DFT results

Q: What does HISS give for a Si dangling bond (backed by three O) near the interface of SiO2 on Si(001) under 1.5% biaxial compression (3.6 Å into the amorphous SiO2 from interface 2, total charge 0, reaction: Si• + H2 → Si-H + H) (remark: one path at one site in one model; an end point may not be fully relaxed; the same calculation in HSE06 missed its lab check)?
A: The E$_{IS}$ − E(DB⁰) − E(H$_{2}$, gas) is 0.01 eV, the transition-state energy, E$_{TS}$, with the bare neutral dangling bond and H$_{2}$ in the gas phase as the energy zero is 0.49 eV, the final-state energy relative to the isolated neutral dangling bond and gas-phase H$_{2}$ is 0.23 eV and the E(separated products) − E(separated reactants) is 0.22 eV.